{"formula": "Y8As4S3", "sg": "C2/m", "xc": "DFT-PBEsol", "elastic shear modulus [GPa]": 51, "tensile modulus [GPa]": 128}
{"formula": "tetragonal MgCdSi2As4", "sg": "I-4", "xc": "DFT-r2SCAN", "formation energy from the elements [eV/atom]": -0.31}
{"formula": "AgMg2InSe4", "sg": "Pmn21", "xc": "DFT-HSE06", "calculated E_g (direct) [eV]": 2.24, "calculated electronic band gap E_g with SOC included [eV]": 2.14}
{"formula": "PbZrO3", "sg": "Pbam", "case": "Cu on Pb's site", "xc": "r2SCAN, against HSE06's band edges", "donor ionisation energy (E_C − E_D) [eV]": 2.92, "acceptor ionization energy [eV]": 2.03, "energy separation between the deepest defect level and the nearest band edge [eV]": 1.83}